Calculated properties

| Crystal | Space group | Method | Real permittivity ε′ at 633 nm | Imaginary relative permittivity (2nk) at 633 nm |
|---|---|---|---|---|
| orthorhombic Y3Ni5Si | No. 74 | DFT-r2SCAN | -3.7 | 17 |
| monoclinic Sc6Ge2Te3S | No. 12 | DFT-r2SCAN | 4.4 | 13 |
| rhombohedral CeAu3Al7 | No. 167 | DFT-r2SCAN | 4.5 | 31 |
| tetragonal Y3Ir2Ag | No. 123 | DFT-r2SCAN | -6.7 | 11 |
| monoclinic La2PdIn2 | No. 12 | DFT-r2SCAN | -2.3 | 17 |
| tetragonal VRu2Pt | No. 123 | DFT-r2SCAN | -3.2 | 52 |
| tetragonal BaLaRu2Ge2 | No. 99 | DFT-r2SCAN | 6.3 | 15 |
| hexagonal MgZrZn4 | No. 191 | DFT-r2SCAN | 8.0 | 19 |